Simulation summary

Task: estimate the DFT-r2SCAN result for In4AlPSb4 (R3m, No. 160) (at the lattice parameters of Ga4AlPSb4).
Answer: calculated band gap 0.0 eV

Task: estimate the DFT-HSE06 result for Ga2Al2N3Sb (P3m1, No. 156) (pressure: 5 GPa).
Answer: calculated band gap 0.0 eV

Task: estimate the MS-B86bl result for PbCd3Se2S2 (C2, No. 5) (under +1.5% shear between [001] and [010]).
Answer: calculated band gap 1.7 eV

Q: What does rMS-RPBEl give for bismuth oxyselenide (I4/mmm, No. 139)?
A: The calculated band gap is 0.5 eV.

Q: What does DFT-HSE06 give for ScGe2InSe5 (P3m1)?
A: The calculated band gap is 0.0 eV.

Task: estimate the HSEsol result for ordered ZnSe0.8Te0.2 (I-4m2, No. 119).
Answer: calculated band gap 2.0 eV

Measurements on unstrained CdS (sphalerite, F-43m) find a band gap of 2.42 eV (298 K).
Q: What does DFT-r2SCAN give for zinc-blende cadmium monosulfide (-2% uniaxial strain parallel to [110])?
A: The calculated band gap is 1.5 eV.

Task: estimate the OFR2 result for TaIrRhZn (I-4m2, No. 119) (+0.75% uniaxial strain parallel to [001]).
Answer: calculated band gap 0.0 eV

Task: estimate the HISS+SOC result for Mg5ZnTe6 (P-31m, No. 162).
Answer: calculated band gap 0.5 eV

Q: What does PBEsol+D3(BJ) give for LiBeP (P4/nmm, No. 129) (+0.75% uniaxial strain parallel to [001])?
A: The calculated band gap is 1.0 eV.

Q: What does DFT-HSE06 give for Cd5ZnS2Te4 (P3m1, No. 156)?
A: The calculated band gap is 1.0 eV.

Task: estimate the r2SCAN+rVV10+SOC result for Pb3Bi2Te6 (R-3m, No. 166) (remark: doubtful: the gap is so narrow that the bands may be crossed or inverted).
Answer: calculated band gap 0.1 eV

Q: What does DFT-PBEsol give for CrW3Sb8 (P422, No. 89) (remark: not the ground state)?
A: The calculated band gap is 0.0 eV.

Q: What does DFT (LDA) give for lithium tetrathioantimonate (P-43m, No. 215) ((001) plane strained biaxially by +1%, remaining dimensions unchanged)?
A: The calculated band gap is 1.1 eV.

Q: What does DFT-HSE06 give for Li3NbSe2Te2 (Cmm2, No. 35)?
A: The calculated band gap is 2.5 eV.

Task: estimate the DD-RSH-CAM result for CdHgZn2Se4 (P-42m, No. 111).
Answer: calculated band gap 1.6 eV

Task: estimate the DFT-r2SCAN result for 2H-AuAlO2 (P63/mmc).
Answer: calculated band gap 1.0 eV

Task: estimate the MS0 result for RbTlI2O6 (Pm).
Answer: calculated band gap 2.8 eV

Q: What does DFT-PBEsol give for Nb6Cu5Rh (C2/m, No. 12)?
A: The calculated band gap is 0.0 eV.

When unstrained LiNbO3 (R3c) is measured, the optical gap is 3.78 eV (single crystal, indirect, non-reduced crystal, optical absorption).
Task: estimate the M06-SX result for ilmenite-type lithium metaniobate (+1% (11-20) biaxial strain).
Answer: calculated band gap 6.2 eV

Q: What does DD-RSH-CAM give for ordered Ga0.2Al0.8P (I-4, No. 82) (+1.6% (001) biaxial strain)?
A: The calculated band gap is 2.2 eV.

In the lab, TiS2 (C6, P-3m1) shows an optical gap of 0.7 eV (298 K, Ti1+xS2, x near 0).
Task: estimate the TASK result for titanium disulphide (C2/m, No. 12).
Answer: calculated band gap 0.5 eV

Q: What does DFT-r2SCAN give for Ca2Y6Ga3Si (I4mm, No. 107)?
A: The calculated band gap is 0.0 eV.

Task: estimate the DFT-HSE06 result for Ge5SSeTe3 (Cm, No. 8).
Answer: calculated band gap 0.8 eV

Task: estimate the HSE12+SOC result for ScHfSnN (P-3m1, No. 164).
Answer: calculated band gap 0.0 eV

Q: What does EV93 give for lanthanum orthotantalate (I41/amd, No. 141)?
A: The calculated band gap is 4.8 eV.

Task: estimate the DFT-HSE06 result for CaSiTeO6 (P-6c2, No. 188).
Answer: calculated band gap 5.4 eV

Task: estimate the HSE12 result for B4NPAs2 (Pm, No. 6).
Answer: calculated band gap 1.2 eV

Task: estimate the HISS result for SrTiPt2Ga (I-4m2, No. 119).
Answer: calculated band gap 0.0 eV

Q: What does DFT-HSE06 give for CuIn2PSe2 (I-4m2, No. 119)?
A: The calculated band gap is 0.8 eV.

Task: estimate the DFT-HSE06 result for W2CuPt (Pmmm, No. 47).
Answer: calculated band gap 0.0 eV

Task: estimate the HSE12s result for B4P3Sb (P3m1) (-0.5% uniaxial strain along [1-100]).
Answer: calculated band gap 0.4 eV